Calculated properties

ωB97X-D3(BJ) gives gaseous HfF4(PMe3)⁻ (doublet, anion of: tetrafluoro(trimethylphosphine)hafnium) (remark: the ion is at best metastable) a spin population on PMe₃ (Hirshfeld) of 0.29.